First-principles data

| compound | symmetry | system | method | energy relative to the unstrained cell [meV/atom] | mean in-plane stress, positive in tension [GPa] |
|---|---|---|---|---|---|
| Fe<sub>2</sub>Co<sub>2</sub>PtNi<sub>7</sub> | Pmm2 | +4.5% biaxial strain parallel to (001), zero out-of-plane strain | PET-OMat-S (machine-learned potential) | 54.37 | 15.39 |
| CeRu₂Si₂ | #139 | ε_biax = -1.5% in the (001) plane | SevenNet-0 (machine-learned potential) | 6.197 | -3.923 |